Calculated properties

We ran r2SCAN on 2H-AgGaO2 and found that its aa component of the lattice thermal conductivity tensor at room temperature (BTE with r2SCAN force constants) is 20.38 W/m-K, its lattice contribution to the thermal conductivity along b at room temperature (Boltzmann transport, r2SCAN meta-GGA) is 20.38 W/m-K, its c-axis lattice thermal conductivity at room temperature from the Boltzmann transport equation with r2SCAN is 28.27 W/m-K, its MFP below which phonons contribute 50% of κ_lat at room temperature (r²SCAN, BTE) is 46.1 nm, its isotope-pure κ_ph at room temperature, averaged over directions (BTE, r2SCAN) is 23.36 W/m-K and its fractional four-phonon contribution to the inverse lifetime of heat-carrying phonons at room temperature from Boltzmann transport theory at the r2SCAN level is 12.2 %.
When chalcopyrite-type P2SiZn is calculated with r²SCAN+rVV10, the aa component of the lattice thermal conductivity tensor at room temperature (BTE with r2SCAN force constants) is 28.81 W/m-K, the lattice contribution to the thermal conductivity along b at room temperature (Boltzmann transport, r2SCAN meta-GGA) is 28.81 W/m-K, the c-axis lattice thermal conductivity at room temperature from the Boltzmann transport equation with r2SCAN is 28.69 W/m-K, the MFP below which phonons contribute 50% of κ_lat at room temperature (r²SCAN, BTE) is 526.7 nm, the isotope-pure κ_ph at room temperature, averaged over directions (BTE, r2SCAN) is 29.82 W/m-K and the fractional four-phonon contribution to the inverse lifetime of heat-carrying phonons at room temperature from Boltzmann transport theory at the r2SCAN level is 5.9 %.